crystal, symmetry, method, result
cubic Ca1 Sc2 Se4, Fd-3m, r2SCAN+rVV10, electron DOS mass mde 1.1 m₀; CB effective density of states at room temperature 2.8e+19 cm^-3; energy distance from the lowest conduction band to the next 0.00 eV; valence-band hole effective mass 2.1 m₀; mh* (DOS) 6.1 m₀; effective density of states in the valence band at room temperature 3.8e+20 cm^-3
orthorhombic C10H8N2S2, C222_1, r2SCAN+rVV10, electron DOS mass mde 10 m₀; CB effective density of states at room temperature 8.1e+20 cm^-3; energy distance from the lowest conduction band to the next 0.00 eV; valence-band hole effective mass 9.3 m₀; mh* (DOS) 11 m₀; effective density of states in the valence band at room temperature 9.7e+20 cm^-3
cubic ordered Cd0.25Zn0.75Se, P-43m, r²SCAN, electron DOS mass mde 0.12 m₀; CB effective density of states at room temperature 1.1e+18 cm^-3; energy distance from the lowest conduction band to the next 1.76 eV; valence-band hole effective mass 0.75 m₀; mh* (DOS) 2.2 m₀; effective density of states in the valence band at room temperature 8.3e+19 cm^-3
AuGa4S7, Pmn21, r2SCAN+rVV10, electron DOS mass mde 4.2 m₀; CB effective density of states at room temperature 2.1e+20 cm^-3; E(next same-spin CB) − E(lowest CB) 0.00 eV; valence-band hole effective mass 1.7 m₀; mh* (DOS) 5.3 m₀; effective density of states in the valence band at room temperature 3.1e+20 cm^-3
KEuMnO3, Cmcm, r2SCAN+U, electron DOS mass mde 12 m₀; CB effective density of states at room temperature 1.1e+21 cm^-3; E(next same-spin CB) − E(lowest CB) 0.00 eV; valence-band hole effective mass 7.1 m₀; mh* (DOS) 8.8 m₀; effective density of states in the valence band at room temperature 6.6e+20 cm^-3
orthorhombic Fe2 O5 Sr3, Cmmm, r2SCAN+U, electron DOS mass mde 1.4 m₀; CB effective density of states at room temperature 4.1e+19 cm^-3; E(next same-spin CB) − E(lowest CB) 0.91 eV; valence-band hole effective mass 1.8 m₀; mh* (DOS) 6.7 m₀; effective density of states in the valence band at room temperature 4.3e+20 cm^-3
monoclinic Cu2 In2 O5, P2/c, r²SCAN, electron DOS mass mde 0.31 m₀; CB effective density of states at room temperature 4.2e+18 cm^-3; E(next same-spin CB) − E(lowest CB) 0.29 eV; spin splitting between the conduction band edges 0.00 eV; valence-band hole effective mass 6.5 m₀; mh* (DOS) 6.0 m₀
triclinic C4H6N2O7SSr, P-1, r2SCAN+rVV10, electron DOS mass mde 17 m₀; CB effective density of states at room temperature 1.8e+21 cm^-3; energy distance from the lowest conduction band to the next 0.05 eV; valence-band hole effective mass 3.7 m₀; intralayer hole effective mass 2.5 m₀; mh* (DOS) 4.9 m₀
α-triphosphorus pentanitride, C2/c, r²SCAN, electron DOS mass mde 2.4 m₀; CB effective density of states at room temperature 9.5e+19 cm^-3; energy distance from the lowest conduction band to the next 0.97 eV; valence-band hole effective mass 1.0 m₀; mh* (DOS) 1.1 m₀; effective density of states in the valence band at room temperature 2.7e+19 cm^-3
orthorhombic F11 La1 Mo2, Ibam, r2SCAN+U, electron DOS mass mde 4.1 m₀; CB effective density of states at room temperature 2.1e+20 cm^-3; E(next same-spin CB) − E(lowest CB) 0.21 eV; valence-band hole effective mass 13 m₀; mh* (DOS) 16 m₀; effective density of states in the valence band at room temperature 1.6e+21 cm^-3
CuMn4O8, C2/m, r2SCAN+U, electron DOS mass mde 3.6 m₀; CB effective density of states at room temperature 1.7e+20 cm^-3; E(next same-spin CB) − E(lowest CB) 0.42 eV; spin splitting between the conduction band edges 1.10 eV; valence-band hole effective mass 2.4 m₀; mh* (DOS) 1.8 m₀
monoclinic C7H5ClO2Ru, P2_1/c, r2SCAN+rVV10, electron DOS mass mde 8.6 m₀; CB effective density of states at room temperature 6.4e+20 cm^-3; energy distance from the lowest conduction band to the next 0.00 eV; mh* (DOS) 26 m₀; effective density of states in the valence band at room temperature 3.3e+21 cm^-3; energy offset between the first and second valence bands 0.00 eV